{"compound": "a-HfO₂ with OH coverage of 6.7 nm⁻²", "system": "surface O atom (bonded to H and Hf, and to Hf of the adsorbate; accepting an H bond from O; 1.7 Å below the adsorbate-free surface's top heavy atom) beside the adsorbed product of the step O-Hf(C5H5)(NMe2)2* + H2O → O-Hf(C5H5)(NMe2)(OH)* + HNMe2 (earlier: HfCp(NMe2)3 binds at O-H and loses NMe2 as HNMe2), θ = 0.84 nm⁻²", "method": "HSE06 ΔSCF on r2SCAN+rVV10 geometries", "remark": "its lab check passed, but had no case like this; one small patch, and a learned potential made the glass; the product may have lower forms", "BE(O 1s) relative to E_vac of the surface prior to adsorption (single-line experimental calibration) [eV]": 535.83, "O 1s core-level shift with respect to the substrate line [eV]": 1.48}
{"compound": "O-vacancy complex with 2 N in place of 2 neighboring O, near the interface between amorphous HfO₂ and the amorphous In₂O₃ beneath it", "system": "5.4 Å from interface 1 on the amorphous HfO₂ side", "method": "TASK", "remark": "one site in one model; involves a charge at which two N have bonded as N2 or its anion; the defect moves or rebonds away from this site; includes a wider rearrangement of the stack; an unsure charge correction; the same calculation in HSE06 missed its lab check", "thermodynamic charge-state transition energy (+6/+4) measured from the valence band top of amorphous In₂O₃ [eV]": 1.84}
{"compound": "Ga₂O₃ in the amorphous phase", "system": "Ga atom (neighbours O at 1.84, 1.84, 1.89, 2.00 and 2.11 Å; nearest metal Ga at 2.96 Å), quenched structure 7, no defects", "method": "r²SCAN", "remark": "not checked against measurements; a learned potential made the glass", "initial-state ΔBE(Ga 1s) vs. the Ga mean in the defect-free film [eV]": 0.03}
{"compound": "TS for inward diffusion of F at Sc-terminated ScSi(010)", "system": "axes c < a < b, 1.7 F atoms/nm², between its most stable site up to 2.15 Å deep and that 2.15 to 4.3 Å deep", "method": "rev-vdW-DF2", "frequency ν of the softer of the two F vibrations perpendicular to the diffusion path, host held fixed [cm-1]": 244, "higher of the two F vibrational frequencies perpendicular to the path (host atoms fixed) [cm-1]": 397}
{"compound": "non-crystalline Al₂O₃ layer over a non-crystalline InGaZnO₄ underlayer", "system": "O vacancy with added F (charge +1; 0.9 Å into the amorphous Al2O3 from the interface; nearest its centre are F at 0.0 Å, Al at 1.8 Å and Ga at 1.9 Å) in a stack", "method": "PBEsol on HSE06 geometries", "remark": "atoms' shifts narrowly missed their lab check; one small model of the interface; includes a wider rearrangement of the stack; atoms move off their sites", "defect-induced initial-state ΔEB(Al 2p) for one atom at a distance of 1.8 Å from the defect center [eV]": 0.77, "defect-induced initial-state ΔEB(Ga 2p) for one atom at a distance of 1.9 Å from the defect center [eV]": 0.35, "defect-induced initial-state ΔEB(O 1s) for one atom at a distance of 2.5 Å from the defect center [eV]": 0.20, "defect-induced initial-state ΔEB(O 1s) for one atom at a distance of 2.7 Å from the defect center [eV]": 0.37, "defect-induced initial-state ΔEB(O 1s) for one atom at a distance of 2.8 Å from the defect center [eV]": 1.41, "defect-induced initial-state ΔEB(O 1s) for one atom at a distance of 2.9 Å from the defect center [eV]": 0.00}
{"compound": "rhombohedral perovskite lanthanum aluminium oxide", "system": "La vacancy, total magnetic moment 5 μB for q = +2 and 4 μB for q = +1", "method": "HISS", "remark": "this method missed its lab check", "double donor level (+2/+1) above Ev [eV]": 0.66, "double donor level (+2/+1) below Ec [eV]": 5.50}
{"compound": "gas-phase dissociation BMe3(NHMe2) → BMe2(NHMe2) + CH3", "method": "ωB97M-V//ωB97X-D3(BJ)", "remark": "not checked against measurements", "D_0 [eV]": 4.18}
{"compound": "transition state of the gas-phase abstraction Ru(acac)2(CO)2 + OH → Ru(CH3C(O)CHC(CH2)O)(acac)(CO)2 + H2O", "system": "doublet path; acac: acetylacetonate", "method": "ωB97X-D3(BJ)", "breaking C–H bond length [Å]": 1.23, "C-H Mayer bond order (breaking bond)": 0.67, "length of the forming O–H bond [Å]": 1.32, "Mayer's bond order for the nascent oxygen-hydrogen bond": 0.36}
{"compound": "one Cl atom replacing one O atom in a-InGaZnO₄", "system": "O site originally coordinated by Ga (1.83 Å) and two Zn (1.93, 1.96 Å), EF at the CBM, referenced to ½Cl₂ and ½O₂", "method": "r²SCAN", "remark": "a learned potential made the glass; not checked against measurements; one site in one model; includes a lasting rearrangement of the glass", "energy of formation for charge state +1 [eV]": -0.22}
{"compound": "the gas-phase oxidative addition Rh(Me-amd)(CO) + H2S → RhH(Me-amd)(SH)(CO)", "system": "Me-amd: N,N'-dimethylacetamidinate", "method": "ωB97X-D3(BJ)", "entropy of the singlet transition state for step 2 of 2 relative to the separated reactants at 298 K and 1 bar [J/(mol K)]": -162.2, "change in zero-point energy from the free reactants to the transition state of step 2 of 2 on the singlet surface [kJ mol⁻¹]": 3.2}
{"compound": "rutile tin(IV) oxide", "space_group": "P4₂/mnm", "system": "Au dopant on a Sn site, charge 0, spin 1/2, about C2h symmetry, nucleus: Au with 6 O at 2.01 to 2.20 Å, part of the defect and with the most spin", "method": "PBEsol on HSE06 geometries", "net spin within the atom's Voronoi cell [electrons]": 0.388}
{"compound": "columbium", "space_group": "Im-3m", "system": "F diffusing interstitially, F in 4-fold Nb coordination at the rate-determining saddle point for three-dimensional diffusion", "method": "r²SCAN", "lower local-mode energy ħω_⊥ of fluorine transverse to the path (frozen host) [meV]": 54, "ħω of F (stiffer of two modes perpendicular to the path, fixed host) [meV]": 54}
{"compound": "the reaction SiH3Br* → SiH3* + Br* on Si/Ti-terminated C54-TiSi2(131) (axes a < b < c)", "method": "rev-vdW-DF2", "remark": "this method missed its lab check; the saddle has no imaginary mode on a rigid slab; it probably has a faster way to split; the saddle is mainly another motion than the bond's breaking", "forward activation barrier from the adsorbed reactant [eV]": 0.46, "apparent activation energy relative to the gas-phase reactant [eV]": -1.22}
{"compound": "ordered Hf₀.₅Zr₀.₅O₂", "space_group": "Pc", "system": "Y–vacancy complex (Y(Hf)–V(O)), polar orthorhombic phase, Hf and Zr in alternate (001) planes, charge 0, spin 1/2, on the O site with 2 Hf and 1 Zr at a mean 2.11 Å, about C1 symmetry, nucleus: O with 2 Hf at 2.02 to 2.21 Å and 1 Zr at 2.15 Å, 4.05 Å from the atom with the most spin", "method": "HSE", "principal component of A(¹⁷O) with the smallest absolute value [MHz]": -6.07, "intermediate-magnitude principal value of the ¹⁷O hyperfine tensor [MHz]": -6.27, "principal component of A(¹⁷O) with the largest absolute value [MHz]": -12.8, "A_iso^core(¹⁷O) [MHz]": 1.46}
{"compound": "wolfram", "space_group": "Im-3m", "system": "Ir on W's site at the top of the slip by 1/2[11-1] on (112)", "method": "PBEsol on r2SCAN geometries", "remark": "not checked against measurements", "E_seg at the site nearest the fault plane, negative for binding [eV]": -1.291}
{"compound": "an intermediate of the gas-phase ligand exchange TaHI4 + AlH3 → TaH2I3 + AlH2I", "system": "singlet, with both the old and the new bonds", "method": "r2SCAN-D4//ωB97X-D3(BJ)", "remark": "not checked against measurements", "H_rel (298 K, separated reactants as zero) [kJ mol⁻¹]": -120.2}
{"compound": "bare Al(111) surface", "system": "ordered monolayer of the phosphonic acid C10H6F17O3P (R-PO(OH)2 → RPO3* + H2, R = 1H,1H,2H,2H-perfluorodecyl), 1-molecule cell, 2.9 molecules/nm²", "method": "optB88-vdW on rev-vdW-DF2 geometries", "remark": "not checked against measurements; a thicker slab binds a little more weakly", "reaction energy per molecule relative to the uncoated surface and gas-phase molecules (negative = favorable) [eV]": -4.65}
{"compound": "atomic Ni adsorbed on Si-terminated NiSi2(111) precovered with 15.6 Si per nm²", "system": "1.15 nm² cell", "method": "rev-vdW-DF2", "minimum bond length from adsorbed-species nickel to surface silicon [Å]": 2.28}
{"compound": "clean NiSi(010) (Pnma setting, b the shortest axis)", "system": "C atom (bonded to H and 2 C, and to Ni of the surface) of intact adsorbed pyrrole, θ = 0.89 nm⁻²", "method": "PBEsol ΔSCF on r2SCAN+rVV10 geometries", "remark": "not checked against measurements; the thin slab distorts; the surface is metastable, as it has a lower form", "core-level C 1s binding-energy shift (relative to C bonded to H and 2 C in gaseous pyrrole, after adding the adsorbate-free surface's work function) [eV]": -0.54}
{"compound": "O-modified Cu(111) (6.1 O nm⁻² added to the bare surface)", "system": "recoil ejection of Cu from the surface, Cu kicked along the outward surface normal, bonded to the surface by 9 Cu-Cu and 1 Cu-O bonds, 1.13 Å beneath the topmost atom, 0.66 nm² supercell, T = 0 K", "method": "r2SCAN molecular dynamics", "remark": "not checked against measurements", "residual outward Ek of escaped Cu (est., E_recoil = 7.139 eV) [eV]": 0.37, "residual outward Ek of escaped Cu (est., E_recoil = 7.497 eV) [eV]": 1.01}
{"compound": "a-Al₂O₃ with OH coverage of 7.2 nm⁻²", "system": "C atom (in a molecule with no bond to the surface; bonded to 3 C and Pt) of intact adsorbed Pt(MeCp)Me3, θ = 0.90 nm⁻²", "method": "r2SCAN on r2SCAN+rVV10 geometries", "remark": "one small patch, and a learned potential made the glass; the surface is metastable, as it has a lower form", "C Bader charge (ground state) [e]": -0.02, "atoms-in-molecules (AIM) charge on C with the core vacancy present and its charge counted [e]": -1.19, "increase in the adsorbate's Bader electron population with the core hole (an overestimate of the charge transfer)": 0.06}
{"compound": "α-cristobalite SiO2(101) with 4.9 single silanols per nm²", "system": "band of the bend of OH bonded to Hf and Si (one mode per cell) at the reacting site after the step O-Hf(OMe)3* + H2O → O-Hf(OH)(OMe)2* + MeOH (earlier: Hf(OMe)4 monomer binds at O-H and loses OMe as MeOH), 1.6 nm² cell", "method": "r2SCAN+rVV10", "remark": "not checked against measurements; the product may have lower forms", "integrated IR absorption intensity per cell, polarised along the surface normal [km/mol]": 20}
{"compound": "first transition state for Si-Ge bond cleavage by HF with H₃O⁺ in the SiGe cluster model Si(OH)₃-GeH₃ in water", "system": "3 further explicit waters, etchant at 1 mol/L, its parts already together, associative path; at this point: Si-F forms and 2 H transfers", "method": "ωB97M-V/SMD//B3LYP-D4", "Si(central)–Ge(leaving) Wiberg index": 0.90, "IAO partial charge of the central Si [e]": 1.56, "IAO partial charge of the leaving germanium atom [e]": 0.16, "WBI(Si–F, forming)": 0.21}
{"compound": "amorphous oxide of In and Ga in the atomic ratio 3:1", "system": "O atom (bonded to 3 In; 3.29 Å from the defect) at an O vacancy (charge +2; the missing O was bonded to 2 In and 1 Ga; nearest metals Ga at 2.1 Å, In at 2.5 Å, In at 2.7 Å, In at 3.1 Å and In at 3.2 Å)", "method": "r²SCAN", "remark": "such values missed their lab check; a learned potential made the glass", "¹⁷O quadrupole coupling C_Q (eQV_zz/h) [MHz]": 2.99, "asymmetry parameter η of the electric field gradient tensor": 0.43}
{"compound": "the aqueous cleavage of the Ge-Ge bond of Ge(OH)-Ge at a corner of a ten-atom cage cut from germanium and capped with H, as on a (111) face (a cluster model of germanium) by water", "system": "3 further explicit waters, in pure water, associative path", "method": "ωB97M-V/SMD//B3LYP-D4", "remark": "this method missed its lab check; ωB97M-V's barriers for Ge and SiGe are far above those from measured etch rates", "gas-phase electronic energy term in the Gibbs free energy barrier ΔG‡ at 25 °C [kJ mol⁻¹]": 103.1, "implicit solvation contribution to the free energy barrier at 25 °C [kJ mol⁻¹]": -10.3, "ZPE part of the Gibbs barrier (25 °C) [kJ mol⁻¹]": 0.5, "thermal correction to ΔH‡ at 25 °C (ZPE not included) [kJ mol⁻¹]": -0.6, "−TΔS‡ at 25 °C [kJ mol⁻¹]": 46.8}
{"compound": "oxygen interstitial near the heterointerface of an amorphous HfO₂ film on amorphous InGaZn₄O₇", "system": "1.6 Å into amorphous HfO₂ from interface 2, bonded to 1 O at charge +2 and to 1 Hf + 1 In + 2 Zn at charge -2", "method": "HSE", "remark": "one site in one model; a metastable level; the defect moves or rebonds away from this site; its depth differs with its charge; this method missed its lab check; includes rebonding", "configuration-coordinate difference ΔQ between the 0 and -1 charge states [amu^½ Å]": 18.1}
{"compound": "V_O + N near the interface of a-La₂O₃ on a-HfO₂", "system": "0.5 Å from interface 1 on the amorphous HfO₂ side", "method": "HSE", "remark": "one site in one model; a lower structure may be missing; not checked against measurements", "binding energy of N relative to a free N atom (positive if bound), Fermi level at midgap of amorphous La₂O₃ [eV]": 4.36}
{"compound": "tantalum trialuminide", "space_group": "I4/mmm", "system": "D0₂₂ type, tensile loading along [001] superimposed on 4 GPa hydrostatic pressure held fixed, remaining stresses relaxed, stress and strain referred to the pressurized reference state", "method": "r²SCAN", "σ_true at 1% tensile strain [GPa]": 3.01, "σ_true at 2.5% tensile strain [GPa]": 7.31, "σ_true at 5% tensile strain [GPa]": 13.9, "σ_true at 7.5% tensile strain [GPa]": 19.7, "σ_true at 10% tensile strain [GPa]": 24.7, "σ_true at 12.5% tensile strain [GPa]": 28.9}
{"compound": "the reaction NiCl2* + H* → NiCl* + HCl* on Ni(111)", "method": "rev-vdW-DF2", "remark": "this method missed its lab check; the saddle is only one stage's, and another may be higher; DFT didn't follow the whole path", "transition-state energy relative to the separately adsorbed reactants [eV]": 1.87}
{"compound": "Br transfer to the surface (TaBr₅* → TaBr₄* + Br*) on the Si-terminated TaSi₂(10-12) slab with a preadsorbed H layer of 13.8 atoms nm⁻²", "system": "1.53 nm² surface supercell", "method": "optB88-vdW//rev-vdW-DF2", "remark": "the same calculation in rev-vdW-DF2 missed its lab check on clean surfaces' barriers; it may split as it lands", "forward activation barrier from the adsorbed reactant [eV]": 0.71}
{"compound": "cleavage of the Si–Si bond in the Si cluster model SiH₂F-SiH₃ by aqueous OH⁻", "system": "3 additional explicit H₂O, etchant at 1 mol L⁻¹, associative reaction path", "method": "r2SCAN-D4/SMD//B3LYP-D4", "remark": "this method missed its lab check; rough, as its top isn't a saddle", "overall free-energy barrier ΔG‡ (25 °C, largest climb from the reactants or any earlier minimum) [kJ mol⁻¹]": 30.8, "log10(k_Eyring/s⁻¹) per bond at 25 °C with 1 mol/L etchant": 7.4}
{"compound": "In-Ga-Zn oxide (amorphous, 2:3:1 metal atomic ratio)", "system": "O atom (bonded to 2 In, 1 Ga and 1 Zn; 3.59 Å from the defect) at an O vacancy (charge +2; the missing O was bonded to 1 In and 2 Ga; nearest metals In at 1.9 Å, Ga at 2.5 Å, Ga at 2.6 Å, Ga at 3.0 Å and Ga at 3.3 Å)", "method": "LAK on r2SCAN geometries", "remark": "such values missed their lab check; a learned potential made the glass", "¹⁷O quadrupole coupling C_Q (eQV_zz/h) [MHz]": 4.03}